Simulation summary

r2SCAN with HSE06 band edges run on zinc-blende GeSi, Rh at the Si position (Rh_Si) (remark: unreliable, as a larger cell changes the relaxation energy greatly) finished: mean phonon energy ħω for electron capture at q = +1 = 28 meV
DD-RSH-CAM run on zinc-blende GaAs (space group F-43m), Ru on Ga's site (remark: unreliable, as a larger cell changes the relaxation energy greatly) finished: mean phonon energy ħω for electron capture at q = +1 = 22 meV